DFT results

crystal & symmetry & functional & remark & result & measured \\
\hline
RhIn2 & Fm-3m, cubic & r2SCAN & - & bulk modulus B_0 107 GPa & - \\
LiYPtSn & F-43m & PBEsol & doubtful & average electron effective mass 1.14 mₑ & - \\
ZrTa2VSi2 & Cm, monoclinic & PBEsol & - & softest optical mode frequency at q = 0 (negative if unstable) 113.8 cm-1; electron-phonon mass enhancement parameter λ 0.479; electronic mean free path at T = 300 K 3.325 nm & - \\
Ag2Pd2Al3 & Imm2 & HSE06 & doubtful: it relaxed to a cell whose proportions differ from the given one's by over 8% & ΔE_f -0.51 eV per atom & - \\
L12 trititanium aluminide & - & HSE06 & - & DOS near E_F (about ±0.2 eV) 0.635 states/eV per atom & - \\
BaAuSn & P-6m2 & r2SCAN & doubtful: it relaxed to a cell whose proportions differ from the given one's by over 8% & DOS near E_F (about ±0.2 eV) 0.641 states/eV per atom; mean Fermi speed 4.570 10⁵ m/s & - \\
C54 titanium digermanide & - & PBEsol+DMFT & - & calculated E_gap 0.00 eV & band gap = 0 eV (metallic, no gap) \\
Zn2SnSiP4 & I-4, tetragonal & PBEsol & - & ΔE_f -0.25 eV per atom & - \\